Computed values

- In2GaAlSb4 (Pmm2): DFT-PBEsol bulk modulus 44 GPa
- Fe12SnPbBi2 (P-6m2, No. 187): PET-OMat-S (machine-learned potential) bulk modulus 82 GPa
- RuCoIr2Si8 (Cmmm, No. 65): MACE-MPA-0 (machine-learned potential) bulk modulus 169 GPa
- Sc6Al3GaN10 (Amm2, No. 38): PET-OMAD-S (machine-learned potential) bulk modulus 211 GPa
- zinc-blende SiGe (F-43m, No. 216): DFT (r2SCAN) bulk modulus 86 GPa
- MgAl3B8 (P6/mmm): DFT-PBE bulk modulus 177 GPa
- CoPtCu5 (Cm, No. 8): EAM (force field) bulk modulus 146 GPa
- AlIn3AsSb3 (Amm2): DFT-PBEsol bulk modulus 47 GPa
- In2Ga2P3As (Cmm2): MACE-MPA-0 (machine-learned potential) bulk modulus 70 GPa
- Ti6CN5 (P2/m, No. 10): GFN1-xTB (tight binding) bulk modulus 240 GPa
- Al4PAs2Sb (Cmmm, No. 65): PET-OMat-S (machine-learned potential) bulk modulus 76 GPa
- Ba2Se3S (P1, No. 1): PET-MAD-S 1.6 (machine-learned potential) bulk modulus 33 GPa
- Fe3Ni2 (C2/m, No. 12): EAM (force field) bulk modulus 212 GPa [experimental value: Fe0.60Ni0.40 (alloy, Fm-3m): bulk modulus 129 GPa (paramagnetic-state modulus)]
- ScMo2Ga4 (I4/mmm, No. 139): MACE-MPA-0 (machine-learned potential) bulk modulus 141 GPa
- CsRb4Ca2As3 (I4/mmm): DFT-PBE bulk modulus 18 GPa
- SrAlInS4 (Ama2, No. 40): PET-OMat-S+D3(BJ) (machine-learned potential) bulk modulus 38 GPa